DFT results

| formula | case | functional | remark | Fermi contact term of the ¹¹⁹Sn hyperfine interaction [MHz] | anisotropic ¹¹⁹Sn hyperfine coupling constant b (A∥ = a + 2b) [MHz] |
|---|---|---|---|---|---|
| cassiterite (SnO₂) | Zn substituting for Sn adjacent to the H interstitial, charge 0, spin 1/2, about C1 symmetry, nucleus: Sn with 6 O at 1.99 to 2.16 Å, 2.16 Å from the atom with the most spin | r2SCAN on HSE06 geometries | the isotropic part lacks core polarization | 135 | 6.35 |